HSE06 run on monoclinic Mn₄TaTi₃ [C2/m] (remark: doubtful: it includes the strain energy of another functional's geometry) finished: formation energy from the elements = 0.54 eV/atom